Within HSE, monoclinic Mg2Cd2TeSe3 [Cm] is found to have a density of 4.529 g/cc, a mean NN distance of 2.628 angstrom, a lattice parameter a of 12.30 angstrom, a lattice parameter b of 8.732 angstrom, a length of lattice vector c of 8.713 angstrom and a conventional unit cell angle β of 90.01 degrees.

Within GGA-PBEsol, monoclinic Ru2Co3Pd2 [C2/m] is found to have a density of 11.22 g/cc, a mean NN distance of 2.522 angstrom, a lattice parameter a of 8.202 angstrom, a lattice parameter b of 3.693 angstrom, a length of lattice vector c of 5.852 angstrom and a conventional unit cell angle β of 98.79 degrees.